Calculations on the (100) surface of AuCu2Zn in I-4m2 (7.5 Å film) with HSEsol yield a calculated energy band gap of 0.00 eV.
Calculations on In5AlAs6 in P31m with HSE06 yield a calculated energy band gap of 0.76 eV.
Calculations on the (110) surface of CsNa₂Bi in Fm3̄m, cubic (film 5.7 angstroms in thickness) with r2SCAN yield a calculated energy band gap of 0.37 eV.
Calculations on the (100) surface of MgPt5Ag2 in I4/mmm (5.9 Å film) with HSE06 yield a calculated energy band gap of 0.00 eV.
Calculations on the (110) surface of Ba₄MgIn in P4/mmm, tetragonal (film 9.0 angstroms in thickness) with HSE06 yield a calculated energy band gap of 0.00 eV.
Calculations on the (100) surface of Pd₇Cu₅ in C2/m, monoclinic (film 10.8 angstroms in thickness) with PBEsol yield a calculated energy band gap of 0.00 eV.
Calculations on the (100) surface of CoCuAl in P2₁/m, monoclinic (film 3.8 angstroms in thickness) with HSE03 yield a calculated energy band gap of 0.00 eV.
With MS0, we obtain for a 2D slab of InSbO₃ in R3̄, rhombohedral (2-layer) a calculated energy band gap of 3.49 eV.
With HISS, we obtain for the (112̄0) surface of KZnP in P6₃/mmc, hexagonal (film 8.1 angstroms in thickness) a calculated energy band gap of 2.31 eV.
Calculations on BaSrCa₆Se₈ in Imm2, orthorhombic with HSE06 yield a calculated energy band gap of 2.96 eV.
With HSE06, we obtain for the (100) surface of V₅Al in Cmmm, orthorhombic (film 8.6 angstroms in thickness) a calculated energy band gap of 0.00 eV.
Calculations on the (110) surface of PtNi₅ in P4/mmm, tetragonal (film 5.5 angstroms in thickness) with HSE06 yield a calculated energy band gap of 0.00 eV.
Calculations on Y₅Ir₄Ni in P4/mmm, tetragonal with HISS yield a calculated energy band gap of 0.00 eV.
Calculations on the (110) surface of Zr₃S in I4̄, tetragonal (film 15.2 angstroms in thickness) with HSE06 yield a calculated energy band gap of 0.00 eV.
With r2SCAN, we obtain for the (001) surface of Pd₆Au₃In₂Sb in Immm, orthorhombic (film 19.3 angstroms in thickness) a calculated energy band gap of 0.00 eV.
With vdW-DF2, we obtain for the (010) surface of CuGe2As3 in Cc (17.8 Å film) a calculated energy band gap of 0.00 eV.